Calculated properties

formula	case	functional	remark	net p spin on the atom (in its PAW sphere) [electrons]
low quartz (silicon(IV) oxide)	As at the Si position paired with Al at the Si position (AsSi–AlSi), charge -1, spin 1/2, about C1 symmetry, nucleus: O with 1 Si at 1.61 Å and 1 As at 1.75 Å, 1.75 Å from the atom with the most spin	DFT-HSE06	this charge is never the stable one	0.032